Computed values

We ran PBEsol on a two-dimensional structure of GaIn3SSe3 (+2.4% in-plane biaxial strain) (remark: doubtful) and found that its ionization energy is 5.84 eV.

When PbBr2 (lead bromide) (space group #62) (+1% uniaxial strain parallel to [100]) is calculated with rev-vdW-DF2, the volume is 36.6 Å³ per atom.

When ordered Si0.625Ge0.375 (space group #215) is calculated with PBEsol, the Poisson's ratio (Hill average) is 0.220, the Vickers hardness (empirical estimate) is 8.775 GPa, the longitudinal speed of sound in a polycrystal is 6.748 km/s, the transverse speed of sound in a polycrystal is 4.045 km/s and the elastic Debye temperature is 483.4 K.

We ran SevenNet-l3i5 (machine-learned potential) on Ti2NbCAs2 (space group P3m1) and found that its shear modulus (Hill average) is 55.83 GPa, its Young's modulus (Hill average) is 148.4 GPa, its elastic constant C11 is 205.7 GPa, its elastic constant C12 is 90.52 GPa, its elastic constant C13 is 125.1 GPa and its elastic constant C33 is 217.6 GPa.

When ordered In0.4Sc0.6N (space group #12) is calculated with PBEsol, the calculated smallest direct gap is 1.579 eV.

When theta-CuGa2 (space group P4/mmm) (+1.5% biaxial strain in the (001) plane) is calculated with PET-OMat-S (machine-learned potential) (remark: without LO-TO splitting), the highest zone-center phonon is 223 cm⁻¹.

When ordered CdSe0.25Te0.75 (space group #9) is calculated with PBEsol, the volume is 32.7 Å³ per atom.

We ran r2SCAN+rVV10 on H4Li2Pt (space group #139) and found that its calculated band gap is 2.17 eV.